Calculations on CdSnAsP (I212121) with DFT (r2SCAN) yield an average distance d_avg from P to the 4 nearest atoms of 2.551 angstrom.

With hybrid DFT (HSE06), we obtain for Ag2Al6As3PTe4 (Fmm2) an average distance d_avg from P to the 4 nearest atoms of 2.417 angstrom.

With DFT (r2SCAN), we obtain for Cs2Mg2Zn6AsP5 (Fmm2) an average distance d_avg from P to the 4 nearest atoms of 2.457 angstrom.

With hybrid DFT (HSE06), we obtain for sodium scandium pyrophosphate (C2) an average distance d_avg from P to the 4 nearest atoms of 1.535 angstrom.

Calculations on Al4N2AsP (Cc) with DFT (r2SCAN) yield an average distance d_avg from P to the 4 nearest atoms of 2.317 angstrom and an average distance d_avg from As to the 4 nearest atoms of 2.364 angstrom.

With DFT-PBEsol, we obtain for ordered ZnSiAs0.5P1.5 (C2) an average distance d_avg from P to the 4 nearest atoms of 2.306 angstrom and an average distance d_avg from As to the 4 nearest atoms of 2.389 angstrom.

With hybrid DFT (HSE06), we obtain for ordered BeSiAs0.5P1.5 (C2) an average distance d_avg from P to the 4 nearest atoms of 2.215 angstrom and an average distance d_avg from As to the 4 nearest atoms of 2.288 angstrom.

With DFT-PBEsol, we obtain for Ga4Al2As3P3 (C2) an average distance d_avg from P to the 4 nearest atoms of 2.369 angstrom and an average distance d_avg from As to the 4 nearest atoms of 2.443 angstrom.

With hybrid DFT (HSE06), we obtain for Li6Ac2As3P (Cm) an average distance d_avg from P to the 4 nearest atoms of 2.605 angstrom and an average distance d_avg from As to the 4 nearest atoms of 2.637 angstrom.

Calculations on InGa6P2N2Sb3 (Cm) with DFT (r2SCAN) yield an average distance d_avg from P to the 4 nearest atoms of 2.422 angstrom and an average distance d_avg from N to the 4 nearest atoms of 2.101 angstrom.

Calculations on Li3AcAsP (C2/m) with hybrid DFT (HSE06) yield an average distance d_avg from P to the 4 nearest atoms of 2.595 angstrom and an average distance d_avg from As to the 4 nearest atoms of 2.628 angstrom.

With DFT (r2SCAN), we obtain for Co4AsP3S4 (Cm) an average distance d_avg from P to the 4 nearest atoms of 2.222 angstrom and an average distance d_avg from As to the 4 nearest atoms of 2.286 angstrom.